formula, symmetry, system, method, calculated band gap [eV]
hexagonal C₆N₆O₃, "P6₃/m, no. 176", at 2 GPa, HSE06+D3(BJ), 3.46